Simulation summary

compound & space group & system & functional & remark & result \\
\hline
2H-WS2 & P63/mmc & interstitial Ta & HSE06 & a lower state may be missing; spin-orbit coupling matters here, and is left out; less sure for a partly filled d or f shell; this method missed its lab check & trap level E_t − E_v (2+/0) 1.21 eV; trap depth E_c − E_t (2+/0) 0.38 eV \\
orthorhombic molybdenum mononitride & Pnma & vacancy-mediated Ni diffusion, Mo-site substitution plus Mo vacancy, b < c < a cell convention, element-rich limits at the elemental phases or spontaneous vacancy onset, ignoring other compounds & PBEsol on r²SCAN geometries & the same calculation in r2SCAN missed its lab check; the perfect host can distort, which makes this less sure; diffusion in real samples may be far faster & Q with thermal equilibrium vacancies (Mo-rich limit) 3.26 eV; Q with thermal equilibrium vacancies (N-rich limit) 2.19 eV \\
w-aluminum nitride & - & native N interstitial paired with B at the Al position, lowest-energy configuration for each charge state & DD-r²SCAN & not checked against measurements & lowest eigenvalue of the elastic dipole tensor in charge state -1, with the Fermi level at the VBM (positive for lattice expansion) -8.4 eV; intermediate principal double-force moment of the defect (elastic dipole, positive = expansive), charge -1, Fermi level at the top of the valence band -2.0 eV; largest eigenvalue of the defect force-dipole tensor at charge -1, with the Fermi level at the valence band edge (positive when the defect expands the lattice) 14.4 eV \\
pristine p(2×2) Si(100) with tilted dimers versus an amorphous SiO2 surface with a coverage of 4.1 OH per nm² & - & initial uptake of Ge2H6 with no inhibitor, precursor pressure of 10 Pa & transition-state theory on r²SCAN+rVV10 (no better than guessing on published processes) & this method missed its lab check on sticking probabilities; first steps on ideal surfaces, not a film's selectivity; one patch of a glass that a learned potential made; the limits are for a further step that takes 1 s or no time; the slab has a lower form; this approach missed its lab check on selectivity & lower-bound log10 uptake selectivity (rate on bare Si over rate on SiO2) at 600 °C 9.7; upper limit of the log10 uptake rate ratio, bare Si vs. SiO2, at 600 °C 11.0 \\
hexagonal ruthenium & P6_3/mmc & Au solute atom at the (0001) surface, close-packed type A step with a fourfold microfacet, unreconstructed (01-19) vicinal slab, step types alternating between A and B, terraces of mean width 10.5 Å, 8.1 Å of step length per Au atom, taking Au substituted for a topmost-layer Ru at mid-terrace as the energy zero & PBEsol & not checked against measurements & substitutional site energy at a step-edge Ru position -0.32 eV; site energy for substitution of a top-layer Ru atom at the foot of the step 0.47 eV; site energy of the solute adsorbed at the step, with a bulk reservoir for the extra ruthenium atom -0.20 eV; E_site (solute adatom on the terrace, μ_Ru = E_bulk per atom) 0.64 eV \\
bare Pt(111) surface relative to amorphous SiO2 with 4.1 OH nm⁻² & - & initial uptake of MoCl5 after the inhibitor bis(dimethylamino)dimethylsilane (100 Pa; a layer with a one-molecule gap in each cell wherever it stays), precursor pressure of 10 Pa & transition-state theory on rev-vdW-DF2//r²SCAN+rVV10 (no better than guessing on published processes) & this method missed its lab check on sticking probabilities; first steps on ideal surfaces, not a film's selectivity; one patch of a glass that a learned potential made; the slab has a lower form; this approach missed its lab check on selectivity; uptake on Pt(111) may be too high & lg of the substrate-to-substrate uptake rate ratio, Pt(111) divided by SiO2, T = 250 °C 6.9 \\
H atom transfer from adsorbed C2H4 to the Si-terminated (112) surface of tetragonal WSi2, leaving CH2CH* & - & - & harmonic transition-state theory on optB88-vdW//rev-vdW-DF2 & the same calculation in rev-vdW-DF2 missed its lab check on barriers & lg(k_fwd/s⁻¹) at 200 °C 1.3; lg(k_fwd/s⁻¹) at 300 °C 3.3; lg(k_fwd/s⁻¹) at 400 °C 4.7; common logarithm of the rate constant of the back reaction in s⁻¹ per site, at 300 °C and unit coverages 3.5; log10 of the reactive sticking coefficient at 300 °C -2.4 \\
H-terminated Ge(100)-(2×1) (one H per dimer atom) & - & etch step (*Ge)2(*GeH)GeH + MeOH(g) → (*Ge)2(*GeH)Ge(OCH3) + H2(g) (MeOH replacing H), cell area 1.28 nm² & RPBE//r²SCAN+rVV10 & r2SCAN+rVV10 missed its lab check on barriers & activation energy E_a with respect to the adsorbed reactant state 1.70 eV; transition state energy E_TS referenced to the free reactants 1.88 eV; backward activation energy E_a,b (adsorbed products as reference) 1.69 eV; overall energy barrier (largest increase from any state to a subsequent one, including desorption) 1.88 eV \\
bare Cu(111) surface & - & C atom (bonded to 2 H, C and S) of intact adsorbed BuSH, surface coverage 1.14 nm⁻² & r²SCAN+rVV10 & - & minimum bond distance r_min(C–H) 1.09 Å; longest C–H bond length 1.10 Å; interatomic distance between bonded C atoms 1.52 Å; interatomic distance between bonded C and S atoms 1.84 Å; vertical distance above the highest heavy atom of the adsorbate-free surface 3.1 Å \\
the gas-phase dissociative ionization e⁻ + InF3(OMe2) → InF3⁺ + Me2O + 2 e⁻ & - & - & PBE0-D3(BJ)//ωB97X-D3(BJ) & not checked against measurements & thermodynamic threshold (T = 0 K) 13.88 eV \\
TiN & Fm-3m & open step along [11-2] on the N-ended (111) surface, unreconstructed, one layer high, from the vicinal (153) surface with terraces 4.5 Å wide, lowest-energy edge termination in PBEsol at midway chemical potentials, whose least coordinated atom is N with 3 neighbours, with 1 fewer N atom per period than the crystal and its terraces would have, for the Ti atom with 5 neighbours within 2.53 Å & PBEsol & - & displacement u_⊥ from the bulk lattice site (normal to the vicinal plane, positive outwards) -0.05 Å; mean signed deviation of bond lengths from their bulk values -2.0 %; occupied d-band center relative to the Fermi level -3.50 eV \\
amorphous oxide with a metal composition of In:Ga:Zn = 4:2:3 & - & O atom (bonded to 2 In and 1 Zn; 3.11 Å from the defect) at an O vacancy holding two H (charge 0; as two H on metals; the missing O was bonded to 4 In; nearest metals In at 2.1 Å, In at 2.2 Å, In at 2.6 Å, In at 2.6 Å and In at 3.3 Å) & r2SCAN & such values missed their lab check; a learned potential made the glass & C_Q(¹⁷O) 5.67 MHz; EFG asymmetry parameter η 0.16 \\
ion-pair production in the gas phase (e + TaF3(NH2) → TaF2(NH2)⁺ + F⁻ + e) & - & - & B2GP-PLYP-D3(BJ)//ωB97X-D3(BJ) & not checked against measurements & thermodynamic threshold (T = 0 K) 9.50 eV \\
interstitial C atom at the coincidence interface formed by the Al3Sc(111) and Ti(0001) surfaces & - & 0.87 nm² of interface per solute atom, supercell with 1:4 surface cells, rotation angle 0°, in-plane strains in Ti of -1.6% and -1.6% & r2SCAN & not checked against measurements; an idealized interface, with no sites tried inside the Ti & segregation energy for the energetically preferred site, interstitial solute in bulk Al3Sc as reference (negative = stable segregation) -1.43 eV \\
amorphous oxide with a metal composition of In:Ga:Zn = 1:2:1 & - & O atom (bonded to 1 In, 2 Ga and 1 Zn; 3.89 Å from the defect) at interstitial H (charge -1; as a hydroxyl; nearest metals Ga at 2.3 Å, In at 2.4 Å, Ga at 2.6 Å, Zn at 2.6 Å and In at 2.6 Å) & r2SCAN & not checked against measurements; a learned potential made the glass; metals trap two of the electrons, and in HSE06 such forms are almost never as stable as charge +1; includes a lasting rearrangement of the glass; without the cell's charged background, about 0.2 eV higher per unit of positive charge; with the core hole its sign may differ & O 1s binding energy shift in the initial-state approximation, relative to the O mean in the pristine film 0.11 eV; O 1s BE shift (initial state only, same atom, defective minus pristine) -0.04 eV \\
otherwise H-covered Si0.75Ge0.25(001)-2×1 & - & reaction Cl* + H* → HCl(g) (recombinative desorption) at neighbouring atoms of two dimers in one row (Si-Cl and Si-H), 2.41 nm² cell & transition-state theory on RPBE//r²SCAN+rVV10 & r2SCAN+rVV10 missed its lab check on barriers; a lower path may exist; one random arrangement of the alloy; the saddle may be that of another motion & log10 of the rate constant in s⁻¹ at 400 °C -7.0; log10 of the rate constant in s⁻¹ at 600 °C -2.0; log10 of the rate constant in s⁻¹ at 800 °C 1.1; log10 of the rate constant in s⁻¹ at 1000 °C 3.3 \\
gaseous AlH2(nBu)⁺ & - & doublet, cation of: butyldihydridoaluminium & ωB97X-D3(BJ) & - & q_Hirshfeld(Al) 0.60 e; partial charge (Hirshfeld) per terminal H on the central Al -0.11 e; Hirshfeld charge on the butyl ligand 0.61 e; Hirshfeld spin on Al 0.16; Hirshfeld spin population on each terminal H atom bonded to the central Al 0.03; Hirshfeld spin population on the butyl ligand 0.77 \\
oxygen vacancy in amorphous In–Zn–O (In:Zn = 1:5) & - & 150-atom cell, configuration 5 & DD-PBE0 & a learned potential made the glass; not checked against measurements & E_c − E(+2/0), lowest-energy site for each charge state 0.25 eV \\
amorphous oxide with a metal composition of In:Ga:Zn = 3:1:2 & - & O atom (bonded to 2 In and 1 Zn; to 3 In and 1 Zn without the defect; 3.16 Å from the defect) at interstitial H (charge -1; as a hydroxyl; nearest metals Zn at 2.5 Å, Ga at 2.6 Å, Zn at 2.6 Å, Zn at 2.6 Å and In at 2.7 Å) & r2SCAN & not checked against measurements; a learned potential made the glass; it may ionize in a larger cell; metals trap two of the electrons, and in HSE06 such forms are almost never as stable as charge +1; includes a lasting rearrangement of the glass; without the cell's charged background, about 0.2 eV higher per unit of positive charge; with the core hole its sign may differ & O 1s binding energy shift in the initial-state approximation, relative to the O mean in the pristine film 0.17 eV; O 1s BE shift (initial state only, same atom, defective minus pristine) -0.65 eV \\
monoclinic HfO2 & P21/c & Al on Hf's site next to Sn on Hf's site, charge -3, atom: Sn with 7 O at 2.17 to 2.71 Å, part of the defect & PBEsol ΔSCF on r²SCAN geometries & such values missed their lab check, which had only other elements & Sn 3d BE shift referenced to the tin-on-hafnium defect with charge 0 -2.14 eV \\
trigonal lanthanum oxide & P-3m1 & A-type structure, in shear on (11-20) along [0001], other stresses relaxed & RPBE & the indices depend on the axes' setting, which may be turned 180° about c from the usual one & Cauchy shear stress at 21% shear strain 3.63 GPa; Cauchy shear stress at 24.5% shear strain 4.02 GPa; Cauchy shear stress at 28% shear strain 4.40 GPa; Cauchy shear stress at 31.5% shear strain 4.80 GPa; Cauchy shear stress at 35% shear strain 5.18 GPa; Cauchy shear stress at 38.5% shear strain 5.54 GPa \\
dissociative electron ionisation of an isolated FeCl(CO)2 molecule into Fe(CO)2⁺, atomic chlorine and 2 outgoing electrons & - & - & r²SCAN-D4//ωB97X-D3(BJ) & not checked against measurements; a ground state's spin is unsure & thermodynamic threshold (T = 0 K) 11.01 eV \\
second transition state in the aqueous cleavage of the Si-O bond of SiF3-OGe(OH)3 (a cluster model of SiGe's oxide) by OH⁻ & - & 3 further explicit waters, etchant at 1 mol/L, associative path; at this point: Si-O forms & ωB97M-V/SMD//B3LYP-D4 & - & Si–O(leaving group) Wiberg bond index 0.59; charge of the central Si in Knizia's intrinsic atomic orbital scheme 1.98 e; leaving O atom charge (IAO) -0.97 e; Wiberg bond index (WBI) for the incipient Si–O bond 0.08 \\
amorphous Al2O3 surface bearing 7.2 OH groups per nm² & - & reaction O-H* + MoOF4 → O-MoOF3* + HF at a full inhibitor layer of acetic acid (bound by AcOH + OH* → C2H3O2* + H2O; 5.4 per nm²), less one molecule per cell,, 1.11 nm² surface unit cell, gas-phase pressure of 10 Pa & transition-state theory on rev-vdW-DF2//r²SCAN+rVV10 & not checked against measurements; one patch of a glass that a learned potential made; the reference layer relaxed to a lower form; the slab has a lower form; with estimated vibrations & log10(r_net / s⁻¹) per site at 250 °C, competing reactions neglected -8.9; log10(r_net / s⁻¹) per site at 400 °C, competing reactions neglected -7.1; log10(r_net / s⁻¹) per site at 550 °C, competing reactions neglected -5.9 \\